Computed values

Y2PF3 (Cmmm) / r²SCAN / a-axis length 7.935 Å / lattice parameter b 8.612 Å / cell length c 4.194 Å
Al2Cu(010) surface (Cmcm), film 11.7 angstroms in thickness / GGA-PBEsol (remark: doubtful) / D(E) averaged from about 0.2 eV below to about 0.2 eV above EF 0.385 states/eV per atom